DFT results

Sr2ScLaIr (space group No. 123)
functional: HSE
energy of formation: 0.07 eV/atom

ordered HfIn0.5Ga0.5 (space group No. 123)
functional: PET-OMat-S (machine-learned potential)
energy of formation: -0.29 eV/atom

TiV3C2P2 (space group No. 156)
functional: r²SCAN
energy of formation: -0.91 eV/atom

ordered PbS0.75Se0.25 (space group No. 12)
functional: PET-OMat-S (machine-learned potential)
energy of formation: -0.55 eV/atom

PdAuNiSn2 (space group P3m1)
functional: RPA@r²SCAN
energy of formation: -0.27 eV/atom

Sr2Au2CoO2S2 (space group No. 139)
functional: vdW-DF
energy of formation: -1.42 eV/atom

Cs2TlIrCl6 (space group Fm-3m)
functional: GGA-PBEsol
energy of formation: -1.28 eV/atom

RbBa2TaO5 (space group Immm)
functional: BLYP
remark: doubtful: it includes the strain energy of another functional's geometry
energy of formation: -2.81 eV/atom

Pb5S2Se2Te (space group No. 160)
functional: LAK
remark: doubtful: it includes the strain energy of another functional's geometry
energy of formation: -0.67 eV/atom

Mg3Zn3HfO8 (space group No. 12)
functional: r²SCAN+D3(BJ)
energy of formation: -2.48 eV/atom

BeZnCd2SeTe3 (space group No. 38)
functional: GGA-PBEsol
energy of formation: -0.40 eV/atom

Hf4InB2P (space group No. 187)
functional: r²SCAN+D3(BJ)+SOC
energy of formation: -0.78 eV/atom

Li2Ta2SeS3 (space group No. 156)
functional: PET-OMat-S (machine-learned potential)
energy of formation: -1.21 eV/atom

ordered Sn0.25Ge1.75Pb (space group No. 156)
functional: WC
energy of formation: 0.27 eV/atom

Mg3CdSe2Te2 (space group R3m)
functional: r²SCAN
energy of formation: -1.08 eV/atom

TiNiCu (space group No. 107)
functional: MACE-MPA-0 (machine-learned potential)
energy of formation: -0.31 eV/atom

V6RuCo (space group No. 200)
functional: GGA-PBEsol
energy of formation: -0.23 eV/atom

KNa2VO8 (space group No. 121)
functional: GGA-PBEsol
energy of formation: -1.31 eV/atom

Ni4SiAs3 (space group P-6m2)
functional: PET-OMat-S (machine-learned potential)
energy of formation: -0.30 eV/atom

Nb2Co2GaSb (space group No. 122)
functional: vdW-DF2
energy of formation: -0.29 eV/atom

MgLaNi2Ga2 (space group P-3m1)
functional: r²SCAN
energy of formation: -0.50 eV/atom

ordered InAs0.4Sb0.6 (space group No. 160)
functional: rMS-RPBEl
remark: doubtful: it includes the strain energy of another functional's geometry
energy of formation: -0.14 eV/atom

TaMo2Mn (space group No. 71)
functional: DFT-LDA
energy of formation: -0.01 eV/atom

PdIn2 (space group R-3m)
functional: HSE
energy of formation: -0.36 eV/atom